First-principles data

formula; space group; system; method; remark; result
Mn5Si3-type pentaniobium trisilicide; -; gadolinium-for-niobium substitution (GdNb) (8-fold site), on 1 of 20 sublattice sites; HISS; -; "electronic DOS in a window of about ±0.4 eV centered on the Fermi energy 0.488 states/eV per atom; degree of spin polarisation around EF 2.06 %; total magnetization of the cell 4.553 μ_B; highest spin magnetic moment among all atomic sites 7.045 μ_B"
Cd4ZrSc3Bi4; I-42m; -; MACE-MPA-0 (machine-learned potential); -; atomic volume 26.1 Å^3/atom
In3Zr5; -; (110)-cut slab, approximately 8 Å in thickness, {101}-oriented with respect to the parent tetragonal axes; r²SCAN; -; calculated bandgap 0.00 eV
CuY3O6; P-1; -; r²SCAN+D3(BJ); doubtful; hole conductivity effective mass (directional harmonic mean) 1.412 m0
NiBi2SrBaTe2O12; R3; -; GGA-PBEsol; -; atomic volume 13.1 Å^3/atom
Mg2HfIn; P4/mmm; neutral Mg vacancy, 32-atom cell; r²SCAN; -; electronic DOS in a window of about ±0.4 eV centered on the Fermi energy 0.448 states/eV per atom
Ba2AuSb; Fm-3m; (110) surface, 8.6 Å film; r²SCAN; -; electron affinity χ 2.58 eV
AgBS2; C2/c; -; r²SCAN; -; "a 7.570 Å; lattice parameter b 9.081 Å; lattice constant c 5.206 Å; crystal density 3.836 g/cm³; mean distance to the closest neighbouring atom 2.048 Å; cell angle beta (conventional cell) 117.8 degrees"